Computed values

- cleavage of chain-like *C6 into *CCCC and *C2 on the (0001) facet of Ru, chain-C6: a chain of bare carbon atoms: RPBE//rev-vdW-DF2 (remark: not checked against measurements) reaction energy (each species adsorbed separately) -0.03 eV